Simulation summary

According to PBE, a neutral Sc vacancy in InScO3 (R32) (40-atom cell) has an average displacement of first-nearest-neighbor atoms away from the defect site of 0.227 angstrom and a largest displacement magnitude among host-lattice atoms of 0.315 angstrom. According to PBEsol, a neutral Pt vacancy in intermetallic Mo$_6$PtAl (Pm$\bar{3}$, #200) (supercell of 32 atoms) has an average displacement of first-nearest-neighbor atoms away from the defect site of -0.053 angstrom and a largest displacement magnitude among host-lattice atoms of 0.054 angstrom. At the PBEsol level, a neutral Ni-on-Al antisite in intermetallic YNiAl (P$\bar{6}$2m, #189) (supercell of 27 atoms) shows an average displacement of first-nearest-neighbor atoms away from the defect site of -0.021 angstrom and a largest displacement magnitude among host-lattice atoms of 0.086 angstrom. At the PBEsol level, a neutral Ni-on-Si antisite (10-fold site) in CoNiSi$_4$ (cobalt nickel silicide) (R$\bar{3}$m, #166) (supercell of 24 atoms) shows an average displacement of first-nearest-neighbor atoms away from the defect site of -0.007 angstrom and a largest displacement magnitude among host-lattice atoms of 0.061 angstrom.